Simulation summary

crystal & system & method & remark & polarization switching barrier [meV per formula unit] & energy difference between the reversed and initial states at fixed dopant positions [meV per formula unit] & Ps = ΔP/2 along the c axis [μC/cm²] \\
\hline
erbium-doped HfO2 in the polar Pca2_1 phase, Er on 6.25% of cation sites with compensating V_O on 1.56% of O sites & (001) film at 0% biaxial strain, one quasi-random Hf30Er2O63 cell, uniform polarization reversal through the tetragonal structure & r2SCAN & not checked against measurements; the tetragonal structure is no minimum here, so the path may pass by others & 70.9 & 15.7 & 47.6 \\